Calculated properties

[r²SCAN+rVV10] tetragonal ZrO2:Sr,W (P42/nmc, 6.25% Sr and 6.25% W relative to all cations), cell and ions relaxed to zero stress, single Zr28Sr2W2O64 SQS cell (remark: not checked against measurements): mean optical permittivity = 5.06
[DFT-PBEsol] polar orthorhombic (Pca21) Hf0.5Zr0.5O2 with Sc on 12.5% of the cation sites and W on 6.25% of the cation sites, cell and ions relaxed to zero stress, single Hf13Zr13Sc4W2O64 SQS cell (remark: not checked against measurements): mean optical permittivity = 5.46
[DFT-r2SCAN] monoclinic (P21/c) ZrO2 with La on 3.12% and Sc on 3.12% of cation sites and compensating vacancies on 1.56% of O sites, cell and ions relaxed to zero stress, single Zr30LaScO63 SQS cell (remark: not checked against measurements): mean optical permittivity = 4.82
[DFT (LDA)] polar orthorhombic (Pca21) HfO2 with Ba on 3.12% of the cation sites and Mo on 3.12% of the cation sites, stress-free, one quasi-random Hf30BaMoO64 cell (remark: not checked against measurements): mean optical permittivity = 5.34
[DFT (LDA)] Ga-substituted m-phase Hf0.25Zr0.75O2 (P21/c) with a Ga cation fraction of 6.25% and a compensating O-vacancy fraction of 1.56%, cell and ions relaxed to zero stress, single Zr23Hf7Ga2O63 SQS cell (remark: not checked against measurements): mean optical permittivity = 5.15
[DFT-r2SCAN] monoclinic HfO2 (P21/c) with compensating vacancies on 3.12% of the O sites and 12.5 cat.% Y successively filling adjacent cation planes perpendicular to the b axis of the polar phase, Hf28Y4O62 supercell, cell shape and volume relaxed to zero stress (remark: not checked against measurements): mean optical permittivity = 4.43
[DFT (LDA)] charge-compensated Gd/Si co-doped polar orthorhombic Hf0.5Zr0.5O2 (Pca2_1) with Gd on 6.25% and Si on 3.12% of cation sites and vacancies on 1.56% of O sites, cell and ions relaxed to zero stress, single Zr15Hf14Gd2SiO63 SQS cell (remark: not checked against measurements): mean optical permittivity = 5.21